At the r2SCAN+rVV10 level, wurtzite Al0.75Sc0.25N with Ca on 2.08% of the cation sites and O on 2.08% of the anion sites (stress-free, one quasi-random Al35Sc12CaN47O cell) shows a mean Z*_⊥(N), perpendicular to c of -2.71 e, a mean c-axis Born effective charge of N of -2.85 e, a mean Z*_⊥(O), perpendicular to c of -2.23 e and a mean c-axis Born effective charge of O of -2.62 e.
According to r2SCAN+rVV10, wurtzite-structure Al₀.₈₃Sc₀.₁₇N with 12.5% of its cation sites occupied by In (unstressed, disorder represented by a single Al₃₄Sc₈In₆N₄₈ quasirandom cell) has a mean Z*_⊥(N), perpendicular to c of -2.67 e and a mean c-axis Born effective charge of N of -2.83 e.
According to r2SCAN+rVV10, wurtzite AlN with Mg on 8.33% of the cation sites and Hf on 8.33% of the cation sites ((0001) film at 0% biaxial strain, one quasi-random Al40Mg4Hf4N48 cell) has a mean Z*_⊥(N), perpendicular to c of -2.58 e and a mean c-axis Born effective charge of N of -2.78 e.
According to r2SCAN+rVV10, Zn-Nb co-doped wurtzite GaN with 25% Zn and 12.5% Nb on the cation sites (unstressed, disorder represented by a single Ga₃₀Zn₁₂Nb₆N₄₈ quasirandom cell) has a mean Z*_⊥(N), perpendicular to c of -2.72 e and a mean c-axis Born effective charge of N of -2.91 e.
According to r2SCAN+rVV10, Be-Ti co-doped wurtzite AlN with 12.5% Be and 12.5% Ti on the cation sites (unstressed, disorder represented by a single Al₃₆Be₆Ti₆N₄₈ quasirandom cell) has a mean Z*_⊥(N), perpendicular to c of -2.62 e and a mean c-axis Born effective charge of N of -2.83 e.
According to r2SCAN+rVV10, wurtzite-structure Al₀.₇₅Sc₀.₂₅N with 16.7% of its cation sites occupied by La (unstressed, disorder represented by a single Al₂₈Sc₁₂La₈N₄₈ quasirandom cell) has a mean Z*_⊥(N), perpendicular to c of -2.98 e and a mean c-axis Born effective charge of N of -3.08 e.
According to r2SCAN+rVV10, wurtzite-structure Al₀.₇₅Sc₀.₂₅N with 8.33% of its cation sites occupied by Ga (film orientation (0001), +1% biaxial strain, Al₃₂Sc₁₂Ga₄N₄₈ simulation cell, one quasi-random structure) has a mean Z*_⊥(N), perpendicular to c of -2.71 e and a mean c-axis Born effective charge of N of -2.89 e.
According to r2SCAN+rVV10, Ca-Ti co-doped wurtzite AlN with 16.7% Ca and 16.7% Ti on the cation sites (film orientation (0001), +2% biaxial strain, Al₃₂Ca₈Ti₈N₄₈ simulation cell, one quasi-random structure) has a mean Z*_⊥(N), perpendicular to c of -2.71 e and a mean c-axis Born effective charge of N of -2.86 e.
According to r2SCAN+rVV10, Mg-Ge co-doped wurtzite GaN with 4.17% Mg and 4.17% Ge on the cation sites (unstressed, disorder represented by a single Ga₄₄Mg₂Ge₂N₄₈ quasirandom cell) has a mean Z*_⊥(N), perpendicular to c of -2.62 e and a mean c-axis Born effective charge of N of -2.75 e.
At the r2SCAN+rVV10 level, wurtzite Al₀.₇₅Sc₀.₂₅N co-doped with Hf on 4.17% of cation sites and C on 4.17% of anion sites (unstressed, disorder represented by a single Al₃₄Sc₁₂Hf₂C₂N₄₆ quasirandom cell) shows a mean Z*_⊥(N), perpendicular to c of -2.76 e, a mean c-axis Born effective charge of N of -2.90 e, a mean Z*_⊥(C), perpendicular to c of -2.41 e and a mean c-axis Born effective charge of C of -3.86 e.
According to r2SCAN+rVV10, wurtzite Al₀.₇₅Sc₀.₂₅N co-doped with Ti on 8.33% of cation sites and C on 8.33% of anion sites (unstressed, disorder represented by a single Al₃₂Sc₁₂Ti₄C₄N₄₄ quasirandom cell) has a mean Z*_⊥(N), perpendicular to c of -2.81 e, a mean c-axis Born effective charge of N of -2.97 e, a mean Z*_⊥(C), perpendicular to c of -2.75 e and a mean c-axis Born effective charge of C of -3.59 e.
At the r2SCAN+rVV10 level, wurtzite-structure Al₀.₇₅Sc₀.₂₅N with 12.5% of its cation sites occupied by Lu (unstressed, disorder represented by a single Al₃₀Sc₁₂Lu₆N₄₈ quasirandom cell) shows a mean Z*_⊥(N), perpendicular to c of -2.76 e and a mean c-axis Born effective charge of N of -2.96 e.